Simulation summary

Compound & Symmetry & Case & Functional & Remark & ΔH$_f$ [eV/atom] & measured \\
\hline
titanium orthosilicate & Pmn2$_1$ & - & LDA & doubtful: it includes the strain energy of another functional's geometry & -3.26 & - \\
Si$_5$C$_3$SnGe & Cm & - & SCAN & doubtful: it includes the strain energy of another functional's geometry & 0.26 & - \\
valentinite (antimony(III) oxide) & - & - & PBEsol & - & -1.41 & formation enthalpy -708.6 kJ/mol (valentinite, 298.15 K) \\
bismuth telluride & R$\bar{3}$m & two-dimensional crystal, 1-layer-thick film & PET-OMAD-S+D3(BJ) (machine-learned potential) & - & -0.08 & - \\
Li$_2$TaNbO$_6$ & R3 & - & PBEsol & doubtful: it includes the strain energy of another functional's geometry & -2.70 & - \\
Ge$_2$Sb$_2$Se$_2$TeS$_2$ & Cm & - & LDA & - & -0.25 & - \\
NbWS$_2$Se$_2$ & Pmm2 & - & PBE+D3(BJ) & - & -0.88 & - \\
Ta$_2$AsPO$_{10}$ & C2 & - & TPSS & doubtful: it includes the strain energy of another functional's geometry & -2.27 & - \\
oP10-chromium tetraboride & - & - & PBEsol & - & -0.35 & - \\
InGaSe$_2$ & P4/nbm & - & LDA & doubtful: it includes the strain energy of another functional's geometry & -0.38 & - \\
HfTi2SnO8 & Imm2 & - & MACE-MPA-0+D3(BJ) (machine-learned potential) & - & -3.00 & - \\
Sn$_2$PbO$_4$ & P4$_2$/mbc & - & PBE & doubtful: it includes the strain energy of another functional's geometry & -1.00 & - \\
Ga$_3$P$_2$As & I$\bar{4}$m2 & - & PBEsol & - & -0.37 & - \\
ZrTiNbN3 & Imm2 & - & SevenNet-0 (machine-learned potential) & - & -1.48 & - \\
aluminium chloride & C2/m & - & PBE+D3(BJ) & - & -1.65 & formation enthalpy -705.5 kJ/mol (monoclinic, D0_15 type, 298 K) \\
Zn$_4$Se$_2$STe & Pmm2 & - & r2SCAN & - & -0.78 & - \\
Ta3NbSe8 & P-6m2 & - & PBE+D3(BJ) & - & -0.83 & - \\
HfTiSe$_2$Te$_2$ & P2/m & - & PBE+D3(BJ) & - & -0.96 & - \\
Ta$_2$NbSi$_6$ & C222 & - & MACE-MPA-0 (machine-learned potential) & - & -0.51 & - \\
Sn$_3$S$_2$Se$_4$ & C2/m & two-dimensional crystal, 1-layer-thick film & r2SCAN+D3(BJ) & - & -0.41 & - \\
Bi2Sb2SeTe5 & Pm & sheet, 1 layer & LDA & doubtful: it includes the strain energy of another functional's geometry & -0.11 & - \\
In2GaSb3Te9 & - & sheet & LDA & - & -0.11 & - \\
Ga$_5$AlN$_5$P & P3m1 & - & MACE-MPA-0 (machine-learned potential) & - & -0.52 & - \\
spinel mercury indium sulfide & - & - & PBE & - & -0.45 & - \\